DFT results

PET-OMAD-S (machine-learned potential) run on C15 LaPt2 (space group Fd-3m) (remark: without LO-TO splitting) finished: top optical phonon = 197 cm-1
DFT (PBEsol) run on LiIS3 (space group P63) finished: shear modulus (Hill average) = 3.20 GPa, Young's modulus (Hill average) = 8.48 GPa, elastic constant C11 = 14.95 GPa, elastic constant C12 = 8.66 GPa, elastic constant C13 = -0.72 GPa
SCAN run on LiGaGe (space group F-43m) finished: energy of formation = -0.29 eV/atom
DFT (r2SCAN) run on MoZr2C2N (space group P3m1) finished: volume = 11.9 Å³/atom